Compound; Symmetry; Functional; Result
Sc5Si6; P2/m; HSE06; mean density of states in a window of roughly ±0.4 eV centred on EF 0.330 states/eV per atom
As2Cs2HgK2; R-3m; HSE06; "theoretical maximum gap around the Fermi energy 1.268 eV; theoretical HOMO-LUMO energy gap ΔEHL 1.268 eV"